DFT results

Within HSE06, ReBr2Cl3 in P-1, #2 is found to have a calculated band gap E_g of 0.36 eV.

Rh4InAs3 in Imm2 was studied in r2SCAN, where its heat of formation equals -0.55 eV atom⁻¹.

Within r2SCAN, Be2Ir2CoFeSi2 in P-4m2, #115 is found to have a heat of formation of -0.56 eV atom⁻¹.

BaSrIr2Si2 in P4mm was studied in r²SCAN+rVV10, where its wavelength at the reflectance minimum equals 410 nm and its R at the reflectance dip equals 26 %.

Within r²SCAN+rVV10, Cs2RbScCl6 in Fm-3m is found to have a mean Bader effective charge Q_B of Cs of 0.90 e, a mean Bader effective charge Q_B of Rb of 0.84 e, a mean Bader effective charge Q_B of Sc of 2.02 e and a mean Bader effective charge Q_B of Cl of -0.78 e.

Na2HgSiS4 in I-4 was studied in r²SCAN+rVV10 shifted to the HSE06 gap, where its direct absorption edge (α = 1 μm⁻¹) equals 3.60 eV, its calculated onset energy in excess of the band gap E_g equals 0.34 eV, its direct absorption edge (α = 10 μm⁻¹) equals 3.94 eV, its α at 589 nm (direct transitions only) equals 0.00 per μm and its photovoltaic efficiency limit of a 0.5 μm film from direct optical transitions equals 0.8 %.

Within r²SCAN+rVV10, BiPbKSe3 in P2_1/m, #11 is found to have a hole effective mass m_h* at 6° from the (001) normal of 0.72 m_0, a hole mass along the b-axis of 1.1 m_0 and an effective hole mass along a direction 6° from the a axis of 1.4 m_0.

InZnAg2S4 in I-4, #82 was studied in r2SCAN, where its Fermi-level DOS projected onto Ag 4d orbitals (per eV per Ag atom) equals 0.72, its Fermi-level DOS projected onto Zn 3d orbitals (per eV per Zn atom) equals 0.058, its Fermi-level DOS projected onto In 5s orbitals (per eV per In atom) equals 0.008, its Fermi-level DOS projected onto In 5p orbitals (per eV per In atom) equals 0.051 and its Fermi-level DOS projected onto S 3p orbitals (per eV per S atom) equals 0.98.